According to vdW-DF-cx, TaPt4S6Se4 (P3m1) has a density of states within about 0.4 eV of the Fermi level of 0.211 states/eV per atom.
At the GGA-PBEsol level, HfCo₈ (I4/mmm, No. 139) (no spin) shows a density of states within about 0.4 eV of the Fermi level of 2.128 states/eV per atom and an energy relative to the ferromagnetic start of 124.8 meV per Co atom.
At the WC level, Hf₂Mn₄Al₃ (P-3m1, No. 164) (spins ferromagnetic) shows a density of states within about 0.4 eV of the Fermi level of 0.745 states/eV per atom, a spin polarisation near the Fermi level of -57.42 % and a largest spin moment on one atom of 1.396 μB.
At the HSE06+D3(BJ) level, Ta2Mo2S7Te (P3m1) (-0.5% uniaxial strain along [1-100]) shows a density of states within about 0.4 eV of the Fermi level of 0.270 states/eV per atom.
At the GGA-PBEsol level, AgCuIn (P-6m2, No. 187) (at 3 GPa) shows a density of states within about 0.4 eV of the Fermi level of 0.222 states/eV per atom.
At the BEEF-vdW level, FePt₃ (I4/mmm, No. 139) (remark: not the ground state) shows a density of states within about 0.4 eV of the Fermi level of 1.194 states/eV per atom, a largest spin moment on one atom of 3.216 μB, a magnetocrystalline anisotropy (positive for an easy axis) of 0.071 meV/atom, a magnetocrystalline anisotropy per volume (positive for an easy axis) of 0.746 MJ/m³ and an orbital moment of the most magnetic element of 0.098 μB. In experiments on FePt3 (Pm-3m), the ordered moment is 3.3 μB (for Fe). In experiments on FePt3 (chemically disordered, Fm-3m), the magnetic anisotropy constant is 0.006 MJ/m³ (film, uniaxial Ku, disordered by ion irradiation).
According to r2SCAN meta-GGA, Pt₄Ag₂InGa (P4/mmm, No. 123) (+2% biaxial strain in the (001) plane) has a density of states within about 0.4 eV of the Fermi level of 0.274 states/eV per atom, an energy relative to the unstrained cell of 6.351 meV/atom and a mean in-plane stress, positive in tension of 3.160 GPa.
According to WC, Ag₃AsO₄ (silver orthoarsenate) (P-43n, No. 218) has a density of states within about 0.4 eV of the Fermi level of 0.305 states/eV per atom.
At the HSE06 hybrid DFT level, Mo₂Sn₃S₆Se₄ (P3m1, No. 156) (on the lattice of V2Sn3S6Se4) (remark: doubtful: the average over energy may be far from the value at the Fermi level itself, and can even change the other way) shows a density of states within about 0.4 eV of the Fermi level of 0.165 states/eV per atom.
At the MVS level, HfZrV₂Se₂Te₆ (Pm, No. 6) shows a density of states within about 0.4 eV of the Fermi level of 0.518 states/eV per atom, a spin polarisation near the Fermi level of 67.76 % and a largest spin moment on one atom of 1.597 μB.
According to WC, CoNiSi₄ (Pmmn, No. 59) (+3% biaxial strain in the (100) plane, other dimensions held) has a density of states within about 0.4 eV of the Fermi level of 0.237 states/eV per atom, an energy relative to the unstrained cell of 27.61 meV/atom and a mean in-plane stress, positive in tension of 10.41 GPa.
According to DFT-LDA, Zr6FeCd5 (Immm) has a density of states within about 0.4 eV of the Fermi level of 0.845 states/eV per atom.